CoLa₆PdRh₂ (R3, #146) by DFT (r2SCAN) → real part of the dielectric function at 633 nm -0.17, absorptive part ε_2 of the complex permittivity for 633 nm light 19
CuNiRhSr (R3m, #160) by DFT (r2SCAN) → real part of the dielectric function at 633 nm -3.4, absorptive part ε_2 of the complex permittivity for 633 nm light 19
Ti4CrIr3 (P4/mmm) by DFT (r2SCAN) → real part of the dielectric function at 633 nm 6.1, absorptive part ε_2 of the complex permittivity for 633 nm light 24
CuNbNiZn (P4mm, #99) by DFT (r2SCAN) → real part of the dielectric function at 633 nm -7.7, absorptive part ε_2 of the complex permittivity for 633 nm light 14
TiPTe (Immm) by DFT (r2SCAN) → real part of the dielectric function at 633 nm 12, absorptive part ε_2 of the complex permittivity for 633 nm light 16
AlN₂Sc₃ (P6₃/mmc, #194) by DFT (r2SCAN) → real part of the dielectric function at 633 nm -0.63, absorptive part ε_2 of the complex permittivity for 633 nm light 16
Al₂Au₇Cu (I4/mmm, #139) by DFT (r2SCAN) → real part of the dielectric function at 633 nm -18, absorptive part ε_2 of the complex permittivity for 633 nm light 7.1
AgCu3Se3 (R-3) by DFT (r2SCAN) → real part of the dielectric function at 633 nm 0.62, absorptive part ε_2 of the complex permittivity for 633 nm light 1.9
MgPdZn₄ (F4̄3m, #216) by DFT (r2SCAN) → real part of the dielectric function at 633 nm 7.5, absorptive part ε_2 of the complex permittivity for 633 nm light 32
Cr₂FeNi₉ (P4/mmm, #123) by DFT (r2SCAN) → real part of the dielectric function at 633 nm -6.4, absorptive part ε_2 of the complex permittivity for 633 nm light 31
Ta₅Zr (Cmmm, #65) by DFT (r2SCAN) → real part of the dielectric function at 633 nm -6.7, absorptive part ε_2 of the complex permittivity for 633 nm light 6.8
BNi₄P (C2/c, #15) by DFT (r2SCAN) → real part of the dielectric function at 633 nm -2.3, absorptive part ε_2 of the complex permittivity for 633 nm light 19
TiCd (P4/nmm) by DFT (r2SCAN) → real part of the dielectric function at 633 nm 1.1, absorptive part ε_2 of the complex permittivity for 633 nm light 25
Co₅Ni₃ (Cmmm, #65) by DFT (r2SCAN) → real part of the dielectric function at 633 nm -9.5, absorptive part ε_2 of the complex permittivity for 633 nm light 20
HfZn2Ge2 (Cmcm) by DFT (r2SCAN) → real part of the dielectric function at 633 nm 4.0, absorptive part ε_2 of the complex permittivity for 633 nm light 32
AuSeSn₄Te₂ (P2/m, #10) by r2SCAN+rVV10 → real part of the dielectric function at 633 nm -10, absorptive part ε_2 of the complex permittivity for 633 nm light 30
Ba3In2Si3 (Cmcm) by DFT (r2SCAN) → real part of the dielectric function at 633 nm 13, absorptive part ε_2 of the complex permittivity for 633 nm light 20
CuSiTm (P6₃/mmc, #194) by DFT (r2SCAN) → real part of the dielectric function at 633 nm -9.8, absorptive part ε_2 of the complex permittivity for 633 nm light 19
MgNiRh (Imma, #74) by DFT (r2SCAN) → real part of the dielectric function at 633 nm -13, absorptive part ε_2 of the complex permittivity for 633 nm light 18
In₂La₂NiPt₃ (P3m1, #156) by DFT (r2SCAN) → real part of the dielectric function at 633 nm -2.0, absorptive part ε_2 of the complex permittivity for 633 nm light 12
AgCu₃Mn₄O₁₂ (Im3̄, #204) by r2SCAN+U → real part of the dielectric function at 633 nm 8.9, absorptive part ε_2 of the complex permittivity for 633 nm light 4.5
Au₄Ba₃Zn₇ (C2/m, #12) by DFT (r2SCAN) → real part of the dielectric function at 633 nm -7.5, absorptive part ε_2 of the complex permittivity for 633 nm light 16
As₄Te₃ (R3̄m, #166) by r2SCAN+rVV10 → real part of the dielectric function at 633 nm -7.5, absorptive part ε_2 of the complex permittivity for 633 nm light 56
HfSc₂Zn₈ (C2/m, #12) by DFT (r2SCAN) → real part of the dielectric function at 633 nm -0.41, absorptive part ε_2 of the complex permittivity for 633 nm light 21
Ge₅La₃ (P6̄2c, #190) by DFT (r2SCAN) → real part of the dielectric function at 633 nm 2.2, absorptive part ε_2 of the complex permittivity for 633 nm light 21
TiYZn₂ (P4/mmm, #123) by DFT (r2SCAN) → real part of the dielectric function at 633 nm 1.6, absorptive part ε_2 of the complex permittivity for 633 nm light 19
CaIr₄P₃ (P4/mmm, #123) by DFT (r2SCAN) → real part of the dielectric function at 633 nm 7.2, absorptive part ε_2 of the complex permittivity for 633 nm light 21
SrOs2P2 (I4/mmm) by DFT (r2SCAN) → real part of the dielectric function at 633 nm 3.3, absorptive part ε_2 of the complex permittivity for 633 nm light 11
Ca2PdAuP2 (P-6m2) by DFT (r2SCAN) → real part of the dielectric function at 633 nm 5.0, absorptive part ε_2 of the complex permittivity for 633 nm light 9.4
Ag2Zn3Ga2 (C2/m) by DFT (r2SCAN) → real part of the dielectric function at 633 nm -25, absorptive part ε_2 of the complex permittivity for 633 nm light 22
Hf₂Ni₂Sn (P4₂/mnm, #136) by DFT (r2SCAN) → real part of the dielectric function at 633 nm 4.9, absorptive part ε_2 of the complex permittivity for 633 nm light 26
Au₄La₂MgSn₃ (P4̄m2, #115) by DFT (r2SCAN) → real part of the dielectric function at 633 nm 2.6, absorptive part ε_2 of the complex permittivity for 633 nm light 18